r²SCAN+rVV10 run on hydroxylated (101) face of α-cristobalite SiO2 with 4.9 OH nm⁻² present as single silanols, band of the rock of CH2 bonded to two C (mixed with the bend of CH bonded to two C and Ir; the higher in wavenumber of 2 such; one mode per cell) at the reacting site after the step O-H* + Ir(MeCp)(chd) → O-Ir(chd)* + MeCpH (chd = 1,3-cyclohexadiene), 1.6 nm² cell (remark: such values missed their lab check in r2SCAN+rVV10; the product may have lower forms) finished: harmonic frequency = 1031 cm^-1
DFT-PBEsol run on amorphous InGaZnO4 with 6.9 OH per nm², band of the bend of OH bonded to Ga and In (the lower in wavenumber of 2 such; one mode per cell) at the reacting site before the step O-AlCl2* + H2O → O-AlCl(OH)* + HCl (earlier: AlCl3 monomer binds at O-H and loses Cl as HCl), 1.2 nm² cell (remark: such values missed their lab check in r2SCAN+rVV10; one small patch, and a learned potential made the glass) finished: harmonic frequency = 852 cm^-1
rev-vdW-DF2 run on 4H-SiC(0001), with one OH on each top Si atom, band of the Si-O stretch of O bonded to Hf and Si (one mode per cell) at the reacting site after the step O-H* + Hf(NMe2)4 → O-Hf(NMe2)3* + HNMe2, 1.0 nm² cell (remark: an idealized termination; the product may have lower forms) finished: harmonic frequency = 968 cm^-1
rev-vdW-DF2 run on fully passivated Si(100)-2×1 with one OH on each dimer atom along one side of the row and one H on each along the other, band of the symmetric Mo-O stretch of O bonded to Mo and Si (mixed with the Si-O stretch of O bonded to Mo and Si; one mode per cell) at the reacting site after the step O-H* + O-MoO2Cl* → (O)2MoO2* + HCl (earlier: MoO2Cl2 binds at O-H and loses Cl as HCl), 1.2 nm² cell (remark: the product may have lower forms) finished: harmonic frequency = 580 cm^-1